HSE06 run on ScAlAs2 in P-4m2, no. 115 finished: computed VBM–CBM gap = 1.62 eV
HSE06@PBE run on α-B in R-3m, no. 166, (10-10) biaxial strain, ε = -2.4% finished: computed VBM–CBM gap = 1.82 eV [experiment: unstrained B (β-B, R-3m): band gap 1.5 eV]
PBE run on MoSi2 in P6422, no. 181, at the lattice parameters of CrSi2 finished: density of electronic states g(E) within roughly 0.2 eV on either side of the Fermi level = 0.023 states/eV per atom
PBEsol run on PdAuInSb in P3m1, no. 156 finished: density of electronic states g(E) within roughly 0.2 eV on either side of the Fermi level = 0.349 states/eV per atom, mean carrier speed at the Fermi energy = 8.458 10⁵ m/s, G_Hill = 29.78 GPa, aggregate Young's modulus Y (VRH) = 81.84 GPa, elastic stiffness c11 = 133.1 GPa, elastic stiffness c12 = 100.6 GPa